Calculated properties

r2SCAN+rVV10 run on P-doped silica glass (PSG, atomic P/Si = 1/8, Si₃₂P₄O₇₄ supercell), one He atom, transition state, bottleneck of one cell, ring atoms: 12 Si, 1 P and 13 O, center to nearest atom of unperturbed glass: 2.22 Å, shortest contact: 2.33 Å for He–O (remark: the glass is a bond-switching model) finished: Bader charge of He = -0.02 e, largest displacement of an atom of the glass = 0.16 Å, strain energy of the glass = 0.03 eV
r2SCAN+rVV10 run on low-density a-SiO₂, one He atom, transition state at a single cell's bottleneck: centre to nearest atom of the empty glass 2.83 Å, shortest guest–glass separation He···O 2.85 Å (remark: the glass is a bond-switching model; what the saddle joins is unconfirmed) finished: Bader charge of He = -0.01 e, largest displacement of an atom of the glass = 0.02 Å, strain energy of the glass = 0.00 eV
r2SCAN+rVV10 run on porous carbon-doped oxide (SiCOH) with a methyl-to-silicon ratio of 2:3 (Si₂₇C₁₈O₄₅H₅₄ supercell), one He atom, transition state at a single cell's bottleneck: centre to nearest atom of the empty glass 2.62 Å, shortest guest–glass separation He···H 2.72 Å (remark: the glass is a bond-switching model) finished: Bader charge of He = -0.01 e, largest displacement of an atom of the glass = 0.10 Å, strain energy of the glass = 0.00 eV
r²SCAN run on AlN (P63mc), interstitial He at the I1 stacking fault on (0001), charge 0 finished: Bader charge of He (on the lowest site in the fault) = -0.12 e, distance from He to its nearest atom (on the lowest site in the fault) = 1.912 Å, Bader charge of He (far from the fault) = -0.11 e, distance from He to its nearest atom (far from the fault) = 1.993 Å, relaxation volume (far from the fault) = 3.1 Å³
r2SCAN+rVV10 run on non-crystalline InGaZnO₄, one He atom, at one cell's bottleneck, in a ring of 1 Ga, 1 In, 2 Zn and 4 O atoms, centred 1.58 Å from the nearest atom of the undisturbed glass, closest contact He to Zn 1.85 Å, at the transition state (remark: a learned potential made the glass) finished: Bader charge of He = -0.03 e, largest displacement of an atom of the glass = 0.31 Å, strain energy of the glass = 0.48 eV
r2SCAN+rVV10 run on amorphous sp²-bonded BN, one He atom, at one cell's bottleneck, in a ring of 7 B and 7 N atoms, centred 1.7 Å from the nearest atom of the undisturbed glass, closest contact He to N 2.19 Å, at the transition state (remark: the glass is a bond-switching model) finished: Bader charge of He = -0.04 e, largest displacement of an atom of the glass = 0.50 Å, strain energy of the glass = 0.45 eV
r²SCAN run on CuAl₂ (I4/mcm), He bound to the Cu vacancy, He with 10 Al and 3 Cu neighbors, one Al having left its site to become an antisite on the Cu sublattice finished: Bader charge of He = -0.10 e, Bader volume of He = 6.6 Å³
r²SCAN run on TiSi2 (Fddd), He migration by the interstitial mechanism, at the highest saddle for diffusion in three dimensions, He next to 4 Si and 2 Ti, host Si displaced off the lattice sites finished: Bader charge of He = -0.13 e, Bader volume of He = 4.8 Å³
r2SCAN+rVV10 run on non-crystalline Zr₂Al₂O₇, one He atom, transition state, bottleneck of one cell, ring atoms: 3 Al, 1 Zr and 4 O, center to nearest atom of unperturbed glass: 1.66 Å, shortest contact: 1.97 Å for He–O (remark: a learned potential made the glass) finished: Bader charge of He = -0.06 e, largest displacement of an atom of the glass = 0.32 Å, strain energy of the glass = 0.31 eV
r2SCAN+rVV10 run on SiN:H (amorphous, H content 20 at.%, model Si₄₄N₆₂H₂₆), one He atom, static structure, most stable location in one simulation box, center-to-nearest-atom distance in undisturbed glass: 2.25 Å, shortest contact: He···H 2.29 Å (remark: the glass is a bond-switching model) finished: Bader charge of He = -0.02 e, largest displacement of an atom of the glass = 0.05 Å, strain energy of the glass = 0.00 eV
r2SCAN+rVV10 run on non-crystalline ZrO₂, one He atom, transition-state structure in the ring of 4 Zr and 4 O forming one cell's limiting constriction, whose centre lies 1.62 Å from the nearest atom of the undistorted network, shortest contact 1.90 Å from guest He to host O (remark: a learned potential made the glass) finished: Bader charge of He = -0.03 e, largest displacement of an atom of the glass = 0.42 Å, strain energy of the glass = 0.54 eV
r2SCAN (VASP) run on Si (P6₃/mmc), interstitial He at the I3 (T2) stacking fault on (0001), net charge 0 e finished: Bader charge of He (on the lowest site in or beside the fault) = -0.1 e, shortest He-Si distance (on the lowest site in or beside the fault) = 2.547 Å, Bader charge of He (far from the fault) = -0.1 e, shortest He-Si distance (far from the fault) = 2.546 Å, relaxation volume (far from the fault) = 3.2 Å³
r2SCAN+rVV10 run on non-crystalline SiBCN with 8 atom % H (represented by Si₂₈B₂₄N₅₄C₈H₁₀), one He atom, transition state at the bottleneck of one simulation cell, in a ring of 4 Si, 5 B and 9 N atoms, centered 1.82 Å from the nearest atom of the unperturbed glass, shortest contact He–H 1.91 Å (remark: the glass is a bond-switching model) finished: Bader charge of He = -0.02 e, largest displacement of an atom of the glass = 0.13 Å, strain energy of the glass = 0.01 eV
r2SCAN+rVV10 run on amorphous Al3O3N, one He atom, at one cell's bottleneck, in a ring of 4 Al, 1 N and 3 O atoms, centred 0.97 Å from the nearest atom of the undisturbed glass, closest contact He to O 1.87 Å, at the transition state (remark: a learned potential made the glass; bonds of the glass change) finished: Bader charge of He = -0.05 e, largest displacement of an atom of the glass = 1.00 Å, strain energy of the glass = 0.83 eV, strain energy that stays once the gas is removed = 0.25 eV
r2SCAN+rVV10 run on non-crystalline Al₂O₃, one He atom, static structure, most stable location in one simulation box, center-to-nearest-atom distance in undisturbed glass: 2.52 Å, shortest contact: He···Al 2.58 Å (remark: a learned potential made the glass) finished: Bader charge of He = -0.03 e, largest displacement of an atom of the glass = 0.07 Å, strain energy of the glass = 0.01 eV
r2SCAN+rVV10 run on non-crystalline Al₂SiO₅, one He atom, transition state, bottleneck of one cell, ring atoms: 3 Al, 2 Si and 5 O, center to nearest atom of unperturbed glass: 1.78 Å, shortest contact: 2.06 Å for He–O (remark: a learned potential made the glass) finished: Bader charge of He = -0.04 e, largest displacement of an atom of the glass = 0.31 Å, strain energy of the glass = 0.25 eV